the reaction WO2Cl2* + Si* → WO2Cl* + SiCl* on Si-terminated tetragonal WSi2(112) by rev-vdW-DF2 (remark: this method missed its lab check; the surface itself rearranges) → activation barrier from the separately adsorbed reactants 0.75 eV
surface reaction Al(CH3)2Cl* + TiF4* ⟶ Al(CH3)2ClF* + TiF3* on the Al-terminated Al3Ti(110) slab by rev-vdW-DF2 (remark: this method missed its lab check; an adsorbate has partly split; only an estimate, as no saddle converged) → activation barrier from the separately adsorbed reactants 1.01 eV
conversion of adsorbed CH3CNC and adsorbed oxygen into adsorbed CH2CNC and adsorbed OH on Rh(111) by rev-vdW-DF2 (remark: this method missed its lab check) → activation barrier from the separately adsorbed reactants 1.08 eV
reaction Ru(Cp)* + O* → Ru* + cyclo[CH(O)CHCHCHCH]* on Ru(0001) by RPBE//rev-vdW-DF2 (remark: the saddle is only one stage's, and another may be higher; DFT didn't follow the whole path) → activation barrier from the separately adsorbed reactants 3.11 eV
the reaction CH3C(O)CHC(CH2)O* + O* → CH2C(O)CHC(CH2)O* + OH* on Mo(111) by optB88-vdW//rev-vdW-DF2 (remark: the same calculation in rev-vdW-DF2 missed its lab check) → activation barrier from the separately adsorbed reactants 0.74 eV
reaction Ir(acac)(CO)2* + O* → Ir(acac)(CO)* + CO2* on Ir(111), acac: acetylacetonate by rev-vdW-DF2 (remark: this method missed its lab check; the saddle is only one stage's, and another may be higher; DFT didn't follow the whole path) → activation barrier from the separately adsorbed reactants 1.52 eV
the reaction W((CH3)3CN)2(N(CH3)2)2* + O* → W((CH3)3CN)2(CH3NCH2)(N(CH3)2)* + OH* on W(110) by RPBE//rev-vdW-DF2 → activation barrier from the separately adsorbed reactants 2.00 eV
Me-amd* + CH3CH2OH* → HMe-amd* + CH3CH2O* on the Ni(111) surface, HMe-amd: N,N'-dimethylacetamidine, Me-amd: N,N'-dimethylacetamidinate by r2SCAN+rVV10//rev-vdW-DF2 (remark: the same calculation in rev-vdW-DF2 missed its lab check) → activation barrier from the separately adsorbed reactants 0.32 eV
the reaction Al(CH3CH(CH2)CH3)2* + TiCl4* → Al(CH3CH(CH2)CH3)2Cl* + TiCl3* on Al-terminated γ-TiAl(110) by optB88-vdW//rev-vdW-DF2 (remark: the same calculation in rev-vdW-DF2 missed its lab check; the program warned about an electronic state; a lower minimum lies just before the saddle) → activation barrier from the separately adsorbed reactants 0.40 eV
surface reaction SiCl(ads) + H(ads) → HCl(ads) + Si(ads) on Ni-terminated δ-Ni2Si(100) (lattice parameters b < a < c) by RPBE//rev-vdW-DF2 → activation barrier from the separately adsorbed reactants 1.61 eV
the reaction NH3* + O* → NH2* + OH* on Si-terminated MnP-type RhSi(011) (axes b < a < c) by optB88-vdW//rev-vdW-DF2 (remark: the same calculation in rev-vdW-DF2 missed its lab check; a lower minimum lies just before the saddle; the top lies below the separated reactants or products) → activation barrier from the separately adsorbed reactants -0.61 eV
reaction Ir(Me-amd)* + H* → Ir* + HMe-amd* on Al/Ir-terminated IrAl(110), HMe-amd: N,N'-dimethylacetamidine, Me-amd: N,N'-dimethylacetamidinate by rev-vdW-DF2 (remark: this method missed its lab check) → activation barrier from the separately adsorbed reactants 1.33 eV
the reaction Co(tmeda)Cl2* + AlCl2* → Co(tmeda)Cl* + AlCl3* on Al/Co-terminated CoAl(110), tmeda: tetramethylethylenediamine by rev-vdW-DF2 (remark: this method missed its lab check; a lower minimum lies just before the saddle; only an estimate, as no saddle converged; the top lies below the separated reactants or products) → activation barrier from the separately adsorbed reactants -0.13 eV
surface reaction AlH(CH3)2Cl* + TaCl4* ⟶ Ta(CH3)Cl4* + AlH(CH3)Cl* on the Al-terminated Al3Ta(110) slab by r2SCAN+rVV10//rev-vdW-DF2 (remark: the same calculation in rev-vdW-DF2 missed its lab check; the program warned about an electronic state; the saddle is only one stage's, and another may be higher; the barrier may be too low, as DFT didn't follow the whole path; DFT didn't follow the whole path) → activation barrier from the separately adsorbed reactants 1.90 eV
MoCl4* + Si* -> MoCl3* + SiCl* step on the Si-terminated tetragonal MoSi2(112) slab by rev-vdW-DF2 (remark: this method missed its lab check; the surface itself rearranges) → activation barrier from the separately adsorbed reactants 0.70 eV
the reaction Mo(NH)Cl2* + H* → Mo(NH)Cl* + HCl* on Mo/N-terminated β-Mo2N(001) by r2SCAN+rVV10//rev-vdW-DF2 (remark: the same calculation in rev-vdW-DF2 missed its lab check; the saddle is only one stage's, and another may be higher; DFT didn't follow the whole path) → activation barrier from the separately adsorbed reactants 2.52 eV
surface reaction Al(CH3)3* + RuCl4* ⟶ Al(CH3)3Cl* + RuCl3* on the Al-terminated RuAl(100) slab by r2SCAN+rVV10//rev-vdW-DF2 (remark: the same calculation in rev-vdW-DF2 missed its lab check; close to its periodic image, so may depend on the cell's size; further bonds break past the saddle) → activation barrier from the separately adsorbed reactants 0.53 eV
conversion of adsorbed CH3C(O)NCH and adsorbed oxygen into adsorbed CH3C(O)NC and adsorbed OH on Cu(111) by rev-vdW-DF2 (remark: this method missed its lab check) → activation barrier from the separately adsorbed reactants 0.74 eV
TiCl4* + H* → TiCl3* + HCl* on the Si-terminated TiSi(210) surface (b < c < a) by rev-vdW-DF2 (remark: this method missed its lab check) → activation barrier from the separately adsorbed reactants 1.43 eV
the reaction H2* + Cl* → HCl* + H* on Si-terminated ZrSi2(021) (axes c < a < b) by RPBE//rev-vdW-DF2 → activation barrier from the separately adsorbed reactants 1.27 eV
reaction of Ti(N(CH3)2)(NH)* with H* to form Ti(NH)* and HN(CH3)2* on N/Ti-terminated TiN(100) by optB88-vdW//rev-vdW-DF2 (remark: the same calculation in rev-vdW-DF2 missed its lab check; the saddle is only one stage's, and another may be higher; DFT didn't follow the whole path) → activation barrier from the separately adsorbed reactants 1.56 eV
reaction TiI4* + SiH3* → TiI3* + SiH3I* on Si-terminated C49-TiSi2(021) (axes a < c < b) by rev-vdW-DF2 (remark: this method missed its lab check; the surface itself rearranges; further bonds break past the saddle) → activation barrier from the separately adsorbed reactants 1.46 eV
chlorine-transfer step Cp2ScCl* + Al(C2H5)2* → Cp2Sc* + Al(C2H5)2Cl* on Al3Sc(111) with Al/Sc termination by r2SCAN+rVV10//rev-vdW-DF2 (remark: the same calculation in rev-vdW-DF2 missed its lab check; the path may rise further; only an estimate, as no saddle converged) → activation barrier from the separately adsorbed reactants 0.53 eV